r2SCAN+rVV10 predicts that a Si atom (bonded to 3 O and C) of intact adsorbed (3-aminopropyl)triethoxysilane on bare Ru(0001) (coverage 0.63 per nm²) has a shortest bond length Si-O of 1.63 Å, a longest bond length Si-O of 1.65 Å, a bond length Si-C of 1.85 Å and a height above the adsorbate-free surface's top heavy atom of 3.0 Å. r2SCAN+rVV10 predicts that a surface Si atom (bonded to 3 O, and to O of the adsorbate; 1.2 Å below the adsorbate-free surface's top heavy atom) beside adsorbed atomic O on α-quartz SiO2(10-10) with 7.6 vicinal silanols per nm² (coverage 0.76 × 10¹⁴ cm⁻²) (remark: at best metastable, as a reacted form is lower; a bond of the surface opens) has a shortest bond length Si-O of 1.61 Å, a longest bond length Si-O of 1.62 Å and a bond length Si-O (to the adsorbate) of 1.66 Å.